First-principles data

HfO2/nitrided-SiO2 gate stack on Si(001), model's 3 Hf atoms bonded to five O and one N in the amorphous HfO2 in a stack / PBEsol on HSE06 geometries (remark: atoms' shifts narrowly missed their lab check; one small model of the interface; the frozen core made Hf's shifts 21% too large in test molecules) / average Hf 4f binding-energy shift in the initial-state approximation, referenced to the mean of the hafnium atoms inside the amorphous HfO2: -0.09 eV / minimum Hf 4f binding energy shift without final-state screening, measured from the average line inside the amorphous HfO2: -0.48 eV / highest Hf 4f core-level BE shift excluding final-state effects, referenced to the mean line inside the amorphous HfO2: 0.36 eV